Cr$_2$CaB$_6$ in Immm, neutral Ca on the Cr site (Ca$_{Cr}$), calculated in a cell of 27 atoms by r²SCAN => avg. 1NN radial relaxation around the defect (+ outward, − inward) 0.122 Å, largest displacement of a host atom 0.605 Å
Pt$_3$Cr in I4/mmm, neutral Pt on the Cr site (Pt$_{Cr}$), calculated in a cell of 32 atoms by GGA-PBEsol => avg. 1NN radial relaxation around the defect (+ outward, − inward) 0.037 Å, largest displacement of a host atom 0.059 Å
Ti3GeN2 in P63/mmc, neutral Ti vacancy (6-fold site), 48-atom cell by r²SCAN => avg. 1NN radial relaxation around the defect (+ outward, − inward) 0.080 Å, largest displacement of a host atom 0.098 Å
ordered PbSe$_{0.25}$Te$_{0.75}$ in Cmmm, neutral Pb on the Te site (Pb$_{Te}$) (site 2 of 2), calculated in a cell of 32 atoms by r²SCAN => avg. 1NN radial relaxation around the defect (+ outward, − inward) -0.019 Å, largest displacement of a host atom 0.193 Å
Pd$_5$MgTe in P4/mmm, neutral Mg monovacancy (V$_{Mg}$), calculated in a cell of 28 atoms by r²SCAN => avg. 1NN radial relaxation around the defect (+ outward, − inward) -0.029 Å, largest displacement of a host atom 0.041 Å
MgCa$_5$ in P$\bar{6}$m2, neutral Mg on the Ca site (Mg$_{Ca}$) (site 2 of 3), calculated in a cell of 24 atoms by r²SCAN => avg. 1NN radial relaxation around the defect (+ outward, − inward) -0.173 Å, largest displacement of a host atom 1.096 Å
ordered In$_{0.375}$Ga$_{0.625}$P in Cm, neutral In on the Ga site (In$_{Ga}$) (site 5 of 5), calculated in a cell of 48 atoms by r²SCAN => avg. 1NN radial relaxation around the defect (+ outward, − inward) 0.142 Å, largest displacement of a host atom 0.160 Å
VB3 in C2/m, neutral V vacancy, 24-atom cell by r²SCAN => avg. 1NN radial relaxation around the defect (+ outward, − inward) -0.043 Å, largest displacement of a host atom 0.099 Å
Cu$_5$Mg in F$\bar{4}$3m, neutral Mg on the Cu site (Mg$_{Cu}$) (6-fold site), calculated in a cell of 48 atoms by r²SCAN => avg. 1NN radial relaxation around the defect (+ outward, − inward) 0.052 Å, largest displacement of a host atom 0.103 Å
InBPAs in Pmm2, neutral P-on-As antisite, 32-atom cell by r²SCAN (remark: doubtful: the result may have an error that comes from the set-up or the analysis) => avg. 1NN radial relaxation around the defect (+ outward, − inward) -0.091 Å
BiPd$_7$As$_2$ in Fmmm, neutral Pd on the As site (Pd$_{As}$), calculated in a cell of 30 atoms by r²SCAN => avg. 1NN radial relaxation around the defect (+ outward, − inward) 0.112 Å, largest displacement of a host atom 0.122 Å
ordered Sr$_{0.5}$Ca$_{0.5}$ZnSi in P$\bar{3}$m1, neutral Ca on the Zn site (Ca$_{Zn}$), calculated in a cell of 24 atoms by r²SCAN => avg. 1NN radial relaxation around the defect (+ outward, − inward) 0.103 Å, largest displacement of a host atom 0.296 Å
Sn$_2$CdTe$_3$ in I4/mmm, neutral Cd monovacancy (V$_{Cd}$), calculated in a cell of 30 atoms by r²SCAN => avg. 1NN radial relaxation around the defect (+ outward, − inward) 0.124 Å, largest displacement of a host atom 0.195 Å
Ru$_6$NbTa$_2$Ti$_3$ in I4/mmm, neutral Nb on the Ta site (Nb$_{Ta}$), calculated in a cell of 24 atoms by r²SCAN => avg. 1NN radial relaxation around the defect (+ outward, − inward) 0.011 Å, largest displacement of a host atom 0.013 Å
CsAuCdSe2 in C2/m, neutral Au vacancy, 30-atom cell by r²SCAN => avg. 1NN radial relaxation around the defect (+ outward, − inward) -0.029 Å, largest displacement of a host atom 0.131 Å
RhIr in Pmmn, neutral Ir monovacancy (V$_{Ir}$), calculated in a cell of 32 atoms by r²SCAN => avg. 1NN radial relaxation around the defect (+ outward, − inward) -0.025 Å, largest displacement of a host atom 0.045 Å